Ga on Zn's site in chalcopyrite ZnGeSb2 (space group I-42d) was studied in a hydrogen-like model (on r²SCAN's band mass) (remark: a hydrogen-like estimate), where its defect's donor level by HSE06, below the conduction-band bottom equals 0.00 eV and its defect's deepest level by HSE06, from the nearer band edge equals 0.00 eV.

The (100) surface of BiIn3Te3 (space group Cm) was studied in r²SCAN+rVV10, where its surface energy equals 0.37 J/m².

hexagonal ZnSe (zinc selenide) (space group P6_3mc) was studied in r²SCAN+rVV10, averaged at 300 K, where its mean hole mass equals 0.98 mₑ. In the lab, ZnSe (zincblende, F-43m) shows a hole mass of 0.6 m_e (300 K).

monoclinic InGaO3 was studied in r²SCAN, where its computed band gap equals 2.34 eV. Experiment gives InGaO3 (C2/m) a band gap of 3.3 eV (β-Ga2O3 type, approximate).

Interstitial beryllium in monoclinic Hg3SeS2 (space group Cc) was studied in the study of a defect (r²SCAN+rVV10, against HSE06's band edges), where its defect's formation energy in mid-gap, under the growth that favours it equals 0.38 eV and its interstitial's formation energy in mid-gap, from its element equals -1.62 eV.

The (120) surface of Y15CrO16(O2)8 (space group Cm) was studied in r²SCAN, where its surface energy equals 0.99 J/m².

Within r²SCAN, monoclinic Ba6La2Fe4O15 (barium lanthanum iron oxide) (space group Cc) is found to have a bulk modulus of 87 GPa.

Within r²SCAN, monoclinic Lu7Bi8AlO32 (lutetium bismuth aluminum oxide) (space group C2) is found to have a magnetic moment of 0.00 μB per atom.

monoclinic CuHg2InSe4 (copper mercury indium selenide) (space group Cm) was studied in r²SCAN, where its shear modulus equals 17 GPa and its Young's modulus equals 46 GPa.

Within r²SCAN, the (101) surface of Li2ZnSiTe4 (space group I-42m) (remark: perhaps lowered by a distortion) is found to have a surface energy of 0.47 J/m².

VW3 (space group Fm-3m) was studied in GGA-PBEsol, where its bulk modulus equals 296 GPa.

Within HSE, orthorhombic BaLaAuS3 (barium lanthanum gold sulfide) (space group Pnma) is found to have a computed least direct gap of 2.69 eV and a computed band gap with spin-orbit coupling of 2.61 eV.

Within r²SCAN, monoclinic Sc6SbS5 (10-1) (space group C2/m) is found to have a work function of 3.07 eV.

Within the study of a defect (r²SCAN, against HSE06's band edges, with one trapped carrier's self-interaction removed), interstitial sodium in monoclinic InTaO4 is found to have a defect's formation energy in mid-gap, under the growth that favours it of 1.34 eV and an interstitial's formation energy in mid-gap, from its element of -0.45 eV.

Cs3SbSe3 (space group P213) was studied in r²SCAN+rVV10, where its formation energy equals -1.16 eV per atom.

Within r²SCAN, hexagonal Zr-Ir-Al compound Zr2IrAl3 (space group P6_3/mmc) is found to have a largest atomic moment of 0.38 μB, a magnetisation of 0.16 T, a size of the spin polarisation at Fermi level of 31 % and a lead of parallel spins over the best other order of 23 meV per magnetic atom.